Simulation summary

crystal  space group  theory  remark  mixing energy relative to Cd2TiO4 and Cd2ZrO4 in the P4322 structure [meV per atom]
Cd8Zr3TiO16  P2  LDA  doubtful: it includes the strain energy of another functional's geometry  3.027